First-principles data

Compound  Space group  Case  Theory  Remark  ¹⁴N isotropic hyperfine coupling constant [MHz]  Axial part b of the ¹⁴N hyperfine interaction (A∥ = a_iso + 2b) [MHz]
β-Si3N4  P63/m  interstitial O, charge -1, spin 1/2, about Cs symmetry, nucleus: N with 3 Si at 1.70 to 1.77 Å, 2.52 Å from the atom with the most spin, mean of 2 alike  r²SCAN on HSE06 geometries  this charge is never the stable one; in a test radical the isotropic part was over 25% off the all-electron value  -1.47  0.29